Computed values

Q: What does r²SCAN+rVV10 give for NaPb2LaS4 in I4/mmm?
A: The mean on site force constant (Na) is 29 N/m, the mean on site force constant (Pb) is 60 N/m, the mean on site force constant (La) is 108 N/m and the mean on site force constant (S) is 66 N/m.

Task: estimate the HSE06 with spin–orbit coupling result for electrons in Ca2CrN3 in P-1.
Answer: Seebeck coefficient at 600 K (doping 1e+18 per cm³) -694 μV/K, Seebeck coefficient at 600 K (doping 1e+19 per cm³) -496 μV/K, Seebeck coefficient at 600 K (doping 1e+20 per cm³) -302 μV/K and Seebeck coefficient at 600 K (doping 1e+21 per cm³) -133 μV/K